Calculated properties

A surface Rh atom (bonded to 9 Rh, and to 2 Si of the adsorbate; 0.2 Å above the adsorbate-free surface's top heavy atom) beside reacted Si2Cl6 (split into 2 × Cl2Si (on Rh) and 2 × Cl (on Rh)) on clean Rh(111) surface (coverage 1.01 per nm²) was studied in r²SCAN on r²SCAN+rVV10 geometries (remark: other products may be lower), where its Bader charge on Rh in the ground state equals -0.68 e and its atoms-in-molecules (AIM) charge on Rh with the core vacancy present and its charge counted equals -0.66 e.